DFT results

Task: estimate the r²SCAN result for NbNi2 (Immm).
Answer: formation energy per atom -0.2 eV/atom